At the r²SCAN + transition-state theory with a kT/h prefactor level, an N dangling bond (backed by two Si) near the interface of Si3N4 on Si(001) (1.6 Å into the amorphous Si3N4 from interface 2, total charge -1, reaction: N-H → bare N + H in a nearby bond) (remark: one path at one site in one model; the bonds that change differ from those named; the products have a lower arrangement; not checked against measurements) shows a log10 of the ZPE-corrected reverse rate constant in s⁻¹ at 125 °C of 9.4 and a log10 of the ZPE-corrected reverse rate constant in s⁻¹ at 400 °C of 11.1.
According to optB88-vdW//rev-vdW-DF2, CHCHCCHCCH adsorbed on the Rh (100) facet (remark: the same calculation in rev-vdW-DF2 missed its lab check) has a ΔEf [CH4(g)/H2(g) reference] of 5.18 eV.